DFT results

TmAgSe2 (space group P212121) | r2SCAN (remark: signs depend on the cell's orientation) | e14 0.00 C/m2 | e25 -0.06 C/m2 | e36 -0.14 C/m2
LiBO2 (space group I-42d) | r2SCAN (remark: signs depend on the cell's orientation) | e14 0.06 C/m2 | e36 1.22 C/m2
ZnSiAsP (space group No. 9) | r2SCAN (remark: signs depend on the cell's orientation) | e31 0.13 C/m2 | e32 -0.12 C/m2 | e33 0.00 C/m2 | e35 -0.01 C/m2
ZnCoGeO4 (space group No. 91) | r2SCAN+U and HSE06 (remark: signs depend on the cell's orientation) | e14 -0.02 C/m2
La2Ag2O2TeS (space group P4mm) | r2SCAN (remark: signs depend on the cell's orientation) | e15 0.27 C/m2 | e31 0.05 C/m2 | e33 0.15 C/m2
BaV3(BO3)4 (space group No. 1) | PBEsol+U (remark: signs depend on the cell's orientation) | e11 -0.46 C/m2 | e12 -0.53 C/m2 | e13 -0.44 C/m2 | e14 0.03 C/m2 | e15 0.16 C/m2 | e16 -0.32 C/m2
SrCaZnAs2 (space group Cmc21) | r2SCAN+rVV10 and r2SCAN (remark: signs depend on the cell's orientation) | e15 0.13 C/m2 | e24 0.34 C/m2 | e31 0.15 C/m2 | e32 0.73 C/m2 | e33 -1.10 C/m2
Ga5As3Se3 (space group No. 25) | r2SCAN+rVV10 and r2SCAN (remark: signs depend on the cell's orientation) | e15 -0.23 C/m2 | e24 -0.13 C/m2 | e31 -0.16 C/m2 | e32 0.00 C/m2 | e33 -0.04 C/m2
ZnInGaTe3S (space group No. 1) | r2SCAN+rVV10 and r2SCAN (remark: signs depend on the cell's orientation) | e31 -0.03 C/m2 | e32 0.06 C/m2 | e33 0.05 C/m2 | e34 0.02 C/m2 | e35 -0.02 C/m2 | e36 0.14 C/m2
ZnInAlTe3Se (space group No. 1) | r2SCAN+rVV10 and r2SCAN (remark: signs depend on the cell's orientation) | e31 0.00 C/m2 | e32 0.00 C/m2 | e33 0.01 C/m2 | e34 -0.01 C/m2 | e35 0.01 C/m2 | e36 -0.11 C/m2
CaTiSi2O7 (space group C2) | r2SCAN (remark: signs depend on the cell's orientation) | e34 -1.43 C/m2 | e36 -0.14 C/m2
Li3GaSiO5 (space group Pna21) | r2SCAN (remark: signs depend on the cell's orientation) | e15 -0.24 C/m2 | e24 -0.26 C/m2 | e31 -0.37 C/m2 | e32 -0.39 C/m2 | e33 1.02 C/m2
Li2SiF6 (space group No. 150) | r2SCAN (remark: signs depend on the cell's orientation) | e11 0.08 C/m2 | e14 0.09 C/m2
Mn6O7F5 (space group No. 8) | r2SCAN+U and HSE06 (remark: signs depend on the cell's orientation) | e11 -0.12 C/m2 | e12 0.14 C/m2 | e13 -0.09 C/m2 | e15 0.08 C/m2 | e24 0.00 C/m2 | e26 0.01 C/m2
AgInGeSe4 (space group No. 82) | r2SCAN+rVV10 and r2SCAN (remark: signs depend on the cell's orientation) | e14 0.18 C/m2 | e15 0.02 C/m2 | e31 -0.01 C/m2 | e36 0.11 C/m2
LiC5H3O4N2·H2O (space group No. 1) | r2SCAN+rVV10 and r2SCAN (remark: signs depend on the cell's orientation) | e11 0.17 C/m2 | e12 0.10 C/m2 | e13 -0.06 C/m2 | e14 -0.09 C/m2 | e15 -0.12 C/m2 | e16 0.13 C/m2